Computed values

Q: What does MACE-MPA-0 (machine-learned potential) give for Fe at the Al position in AlAs (1 in 27)?
A: The substitution energy is 2.0 eV.

Q: What does HSE06 give for P at the Bi position (site 2 of 2) in As2Bi3La6Sb (P-1) (1 in 9) (remark: doubtful: it includes the strain energy of another functional's geometry)?
A: The substitution energy is -0.6 eV.

Task: estimate the PBEsol result for Sb at the Si position (site 4 of 5) in C8Si5Ta3 (Pm) (1 in 10).
Answer: substitution energy 2.0 eV

Task: estimate the r2SCAN result for Mg at the Ag position in AgGa6Sn (P4/mmm) (1 in 4).
Answer: substitution energy -0.6 eV